Simulation summary

ordered Ba0.5Sr0.5Te (space group P4/mmm, No. 123); M06; theoretical smallest direct gap 3.037 eV
Zr2Sn (space group I4/mcm, No. 140); MS0; density of states within about 0.2 eV of the Fermi level 0.441 states/eV per atom